Crystal; Case; Theory; Remark; ΔE_vac (P+ surface minus P− surface) [eV]; Ionisation potential shift relative to the clean slab (measured from the bulk valence band maximum, averaged over the two faces) [eV]
freestanding (111)-oriented ZrO2 thin film 5 cation layers thick, cut from the ferroelectric orthorhombic Pca2_1 phase; polar axis c, at +1.5% biaxial strain, with 1 × (OH⁻ added on the positive face and H⁺ added on the negative face) per 47 Å² cell; r²SCAN+rVV10; "not checked against measurements; sensitive to the arrangement of H"; 0.52; -0.61